Computed values

Calculations on PbMg7S6Se2 (space group P3m1) (fixed CdMg7S6Se2 cell) with PBEsol yield a harmonic mean of the directional hole effective masses of 3.238 m_0.

Calculations on SrB2S4 (space group I4/m) with PBEsol yield a harmonic mean of the directional hole effective masses of 0.894 m_0, a Voigt–Reuss–Hill shear modulus of 10.26 GPa, an E_VRH of 27.87 GPa, an energy relative to the R-3 phase of -3.32 meV/atom and a Poisson's ratio (Voigt–Reuss–Hill average) of 0.358.

With LDA, we obtain for C6H6In2F2S4 (space group P-1) (at a pressure of 1 GPa) (remark: doubtful) a harmonic mean of the directional hole effective masses of 5.174 m_0.

Experimentally, C (diamond, Fd-3m) has a hole mass of 1.1 m_e (300 K). Calculations on C (space group C2/m) with PBEsol yield a harmonic mean of the directional hole effective masses of 0.528 m_0.

With r²SCAN+D3(BJ), we obtain for C3Br5AuClN (space group P21/m) (remark: doubtful: the cell's symmetry or starting geometry may have kept it from a lower structure) a harmonic mean of the directional hole effective masses of 2.306 m_0.

With TPSS, we obtain for LiZrIrSi (space group F-43m) a harmonic mean of the directional hole effective masses of 0.676 m_0.

With mTASK, we obtain for YAgSSe (space group P21) a harmonic mean of the directional hole effective masses of 0.598 m_0.

With r2SCAN, we obtain for ZnInGaSe3Te (space group P1) (uniaxial strain ε = +2.4% along [100]) a harmonic mean of the directional hole effective masses of 0.340 m_0, an E(ε) − E(0) of 1.541 meV/atom and a uniaxial tensile stress (negative in compression) of 0.819 GPa.

Calculations on KMgBiI6 (space group P312) with r2SCAN (remark: doubtful) yield a harmonic mean of the directional hole effective masses of 2.249 m_0.

With LDA, we obtain for Mg3AsCl3 (space group Pm) a harmonic mean of the directional hole effective masses of 0.466 m_0.

With r²SCAN+D3(BJ), we obtain for CH7N7O4 (space group Pc) ((001) plane strained biaxially by -0.75%) (remark: doubtful) a harmonic mean of the directional hole effective masses of 4.451 m_0.

With PBEsol, we obtain for KSnAs (space group P63mc) ((10-10) plane strained biaxially by -1%) a harmonic mean of the directional hole effective masses of 0.303 m_0, an E(ε) − E(0) of 1.099 meV/atom and a mean biaxial stress (tension positive) of -0.557 GPa.